{"formula": "a free-standing (111) film of 2 cation layers cut from polar orthorhombic (Pca21) HfO2", "case": "polar axis c, with 4 × (O replaced by 2 F) on each face per 45 Å² cell, faces named by its polarization as cut", "xc": "PBEsol on r2SCAN+rVV10 geometries", "remark": "not checked against measurements", "energy of the parent bulk crystal relative to the bulk monoclinic (P21/c) phase [meV per cation]": 60.0}